First-principles data

LaAl2Sb2 (P-3m1), on the lattice of LaAl2Ge2 by WC -> calculated energy band gap 0.00 eV
Al₂AsSb (P4̄m2), (001)-plane biaxial strain: -1% by rSCAN -> calculated energy band gap 1.03 eV